First-principles data

With r2SCAN meta-GGA, we obtain for monoclinic CuRu (C2/m) a formation energy from the elements of 0.0 eV per atom. Calculations on tetragonal Co3N2P2Th2 (I4mm) with r2SCAN+rVV10 (remark: the magnetic order is undecided) yield a largest atom-resolved magnetic moment of 0.85 Bohr magnetons, a saturation magnetisation μ_0M_s of 0.00 T, a magnitude of the spin polarization at the Fermi level of 0.00 % and an energy gain of the FM state over the most stable alternative spin configuration of -3.6 meV per magnetic atom. Calculations on monoclinic Sb3ScTe6 (C2/m) with r2SCAN+rVV10 yield a magnetic moment of 0.0 Bohr magnetons per atom. Calculations on the (100) surface of Mn2NiSb (Pmn21) with r2SCAN meta-GGA yield an E_vac − E_F of 4.2 eV. With r2SCAN meta-GGA, we obtain for Li5Mg3GeN5 (P1) a formation energy from the elements of -0.7 eV per atom. With r2SCAN+rVV10, we obtain for orthorhombic BiGeO7Ru (Cmc2_1) a magnetic moment of 0.0 Bohr magnetons per atom. With r2SCAN+rVV10, we obtain for monoclinic S6Sb2Si (C2) a cell volume per atom of 26 Å^3/atom. Calculations on orthorhombic Mo3P5Pt (Pnma) (ISPIN = 1) with r2SCAN+rVV10 yield a formation energy from the elements of -0.4 eV per atom. Calculations on trigonal GaHfN2 (P3m1) with r2SCAN meta-GGA yield a cell volume per atom of 12 Å^3/atom. Calculations on monoclinic CoO6PSb (P2_1/c) with r2SCAN+U+rVV10 yield a crystallographic density D_x of 4.98 g/cm^3 and an energy relative to competing phases of 49 meV atom⁻¹. With r2SCAN meta-GGA, we obtain for Lu3Fe2Si2As (Cmcm) a largest atom-resolved magnetic moment of 2.49 Bohr magnetons, a saturation magnetisation μ_0M_s of 0.00 T, a magnitude of the spin polarization at the Fermi level of 0.00 % and an energy gain of the FM state over the most stable alternative spin configuration of -20 meV per magnetic atom. With r2SCAN+U+rVV10, by a search for non-collinear orders, we obtain for monoclinic Fe6GaMnO18Sc4 (P2_1/c) a total magnetic moment allowing for noncollinear order of 2.96 μB per formula unit. Calculations on monoclinic Er2S5Ti (C2/c) with r2SCAN+rVV10 yield a crystallographic density D_x of 5.70 g/cm^3 and an energy relative to competing phases of 51 meV atom⁻¹. Calculations on orthorhombic IrSiTa (Pnma) with r2SCAN meta-GGA yield a magnetic moment of 0.0 Bohr magnetons per atom. With r2SCAN meta-GGA, we obtain for an orthorhombic HgLiNaO2(101) slab (Cccm) a surface energy per unit area of 0.3 J/m². With r2SCAN meta-GGA, we obtain for monoclinic Nd2O9Tb4 (C2/m) a crystallographic density D_x of 8.09 g/cm^3. Calculations on orthorhombic Ge2Se4Ta (Pbam) with r2SCAN+rVV10 yield a formation energy from the elements of -0.4 eV per atom. Calculations on cubic Fe4GeTi3 (Im-3m) (double counting: fixed, bands: pbesol, kelvin: 600) with PBEsol+DMFT at 600 K with a fixed double counting, paramagnetic yield an E_g (DMFT, paramagnetic) of 0.0 eV, a ratio of the DMFT effective mass to the band mass of 1.31, a Sommerfeld coefficient γ per formula unit from DMFT of 3.3 mJ/(mol K²), a largest screened local moment along one axis from paramagnetic DMFT of 0.07 Bohr magnetons and a maximum DMFT instantaneous local moment √⟨m_z²⟩ of 1.66 Bohr magnetons. With HSE06 hybrid DFT, we obtain for tetragonal Br3Cl3Cs2MnTl (I4/mmm) a calculated minimum direct band gap of 0.93 eV. Calculations on alpha-quartz O2Si (P3_221) with G0W0@r2SCAN, before the exciton yield a calculated QP gap E_g (G₀W₀, no e–h interaction) of 9.75 eV. With r2SCAN+rVV10, we obtain for NiAu2As2 (P21/c) a cell volume per atom of 17 Å^3/atom. Calculations on Sr2Gd2O5 (R-3m) with r2SCAN meta-GGA yield a magnetic moment of 0.0 Bohr magnetons per atom. Calculations on orthorhombic N3PZn2 (Imm2) with r2SCAN meta-GGA yield a shear modulus of 101 GPa and a modulus of elasticity in tension of 258 GPa. Measurements on Ag2Se (P212121) find a formation enthalpy of -38 kJ/mol (298 K). With r2SCAN+rVV10, we obtain for orthorhombic Ag2Se (Pnma) a formation energy from the elements of -0.1 eV per atom.